r2SCAN+rVV10 run on tetragonal P42/nmc phase of HfO₂ with Ca on 3.12% of the cation sublattice, 1.56% of O sites vacant for charge compensation and a further 3.12% vacant without compensation, zero pressure, one Hf₃₁CaO₆₁ SQS (remark: the tetragonal cell is distorted, and is tetragonal only on average) finished: mean Bader charge of Ca = 1.59 e, mean Bader charge of Hf = 2.65 e, mean Bader charge of O = -1.37 e